First-principles data

Q: What does r2SCAN give for CdMgMnTe$_{3}$ (P3m1)?
A: The net magnetization is 0.00 Bohr magnetons per atom.

Task: estimate the HSE06 result for Li7Si2O6(AsO4) (Pmn21).
Answer: theoretical E$_{gap}$ 6.79 eV

Q: What does r2SCAN+rVV10 give for SnTe$_{2}$Tl$_{2}$ (P1) (NM calculation)?
A: The V/N is 33.5 Å3/atom.

Q: What does PBE give for AlSi$_{7}$ (I$\bar{4}$2m)?
A: The net magnetization is 0.00 Bohr magnetons per atom.